Calculated properties

Q: What does SCAN0 give for BaPtTeS6 in P-31c, trigonal (remark: doubtful: it includes the strain energy of another functional's geometry)?
A: The configurational energy (P312 ordering taken as zero) is 0.371 meV/atom.

Task: estimate the N12 result for NaLiCuF6 in P-31c, trigonal (remark: doubtful: it includes the strain energy of another functional's geometry).
Answer: configurational energy (P312 ordering taken as zero) -1.004 meV/atom

Q: What does HSE06 give for SrSbAsO6 in P-31m, trigonal (remark: doubtful: it includes the strain energy of another functional's geometry)?
A: The configurational energy (P312 ordering taken as zero) is 32.36 meV/atom.

Task: estimate the LDA result for CuPdAu7 in P-31c, trigonal (remark: doubtful: it includes the strain energy of another functional's geometry).
Answer: configurational energy (P312 ordering taken as zero) 2.477 meV/atom

Q: What does rSCAN give for YZrSbO6 in P-31m, trigonal (remark: doubtful: it includes the strain energy of another functional's geometry)?
A: The configurational energy (P312 ordering taken as zero) is 18.14 meV/atom.

Q: What does LDA give for RbCaSbBr6 in P-31m, trigonal (remark: doubtful: it includes the strain energy of another functional's geometry)?
A: The configurational energy (P312 ordering taken as zero) is 57.91 meV/atom.

Task: estimate the rev-vdW-DF2 result for SrRuFeO6 in P-31m, trigonal (remark: not the ground state; doubtful: it includes the strain energy of another functional's geometry).
Answer: configurational energy (P312 ordering taken as zero) -14.57 meV/atom

Task: estimate the rSCAN result for SnTiPtSe6 in P-31c (remark: doubtful: it includes the strain energy of another functional's geometry).
Answer: configurational energy (P312 ordering taken as zero) -1.895 meV/atom

Q: What does SCAN0 give for SrRuTeO6 in P-31c, trigonal (remark: doubtful: it includes the strain energy of another functional's geometry)?
A: The configurational energy (P312 ordering taken as zero) is -0.043 meV/atom.

Task: estimate the r2SCANh result for CsSnBiBr6 in P-31c, trigonal (remark: doubtful: it includes the strain energy of another functional's geometry).
Answer: configurational energy (P312 ordering taken as zero) -0.124 meV/atom

Q: What does r²SCAN give for BaOsGeO6 in P-31c, trigonal?
A: The configurational energy (P312 ordering taken as zero) is -0.486 meV/atom.

Q: What does LDA give for SrCuO6I in P-31m, trigonal (remark: doubtful: it includes the strain energy of another functional's geometry)?
A: The configurational energy (P312 ordering taken as zero) is 203.0 meV/atom.